Computed values

monoclinic Ir3Ni5Si8 (Cm, No. 8), neutral V_Ir (6-fold site), simulation box of 32 atoms
functional: PBEsol
electronic DOS in a window of about ±0.4 eV centered on the Fermi energy: 0.249 states/eV per atom

orthorhombic Mo2CoNi2Si4 (Imm2, No. 44)
functional: r2SCAN
Debye temperature from elastic constants: 469.0 K